Formula & Case & Theory & Remark & Result \\
\hline
H incorporated interstitially at the interface of a commensurate heterostructure of tetragonal MoSi2(110) and Ta-terminated WC-type TaN(0001) & most stable site, one solute atom per 0.71 nm², matched at 4:9 surface cells, rotated by 0.1°, TaN strained by 2.8% and 2.5% & r2SCAN meta-GGA & an idealized interface, with no sites tried inside the TaN & shortest H-Ta distance from the solute 1.84 Å; shortest H-Si distance from the solute 2.30 Å; shortest H-N distance from the solute 2.49 Å; Bader charge of the H solute -0.60 e; Voronoi volume of the H solute 9.5 Å3 \\
Mo(110)/bcc-Ta(110) (coincidence interface, interfacial solute: H) & most stable site, one solute atom per 0.63 nm², matched at 9:8 surface cells, rotated by 19.5°, Ta strained by 1.1% and 1.1% & r2SCAN meta-GGA & an idealized interface, with no sites tried inside the Ta; an atom of the conductor has entered the other material & shortest H-Ta distance from the solute 1.88 Å; Bader charge of the H solute -0.69 e; Voronoi volume of the H solute 10.0 Å3 \\